At the rev-vdW-DF2//r2SCAN+rVV10 level, HfCl4 adsorbed on a full inhibitor layer of butylphosphonic acid (bound by BuPO3H2 + OH* → PC4H10O3* + H2O; 4.7 per nm²) on amorphous Ta$_2$O$_5$ with 4.7 OH/nm² (supercell area of 1.27 nm²) (remark: not checked against measurements; one patch of a glass that a learned potential made; the slab has a lower form) shows an energy change on adsorption of the intact molecule (negative if bound) of -0.43 eV.